LDA (VWN) gives nickel germanide (NiGe) (space group P213) (at the lattice parameters of RhGe) (remark: doubtful: the average over energy may be far from the value at the Fermi level itself, and can even change the other way) a density of electronic states g(E) within roughly 0.2 eV on either side of the Fermi level of 0.504 states/eV per atom.
DFT-PBEsol gives AlCaIn (space group P-62m) (remark: doubtful) a density of electronic states g(E) within roughly 0.2 eV on either side of the Fermi level of 0.391 states/eV per atom.
DFT (LDA) gives MgZr2Ti (space group P4/mmm) a density of electronic states g(E) within roughly 0.2 eV on either side of the Fermi level of 0.848 states/eV per atom.
HSE12s gives V3Cu2 (space group I4/mmm) a density of electronic states g(E) within roughly 0.2 eV on either side of the Fermi level of 0.539 states/eV per atom.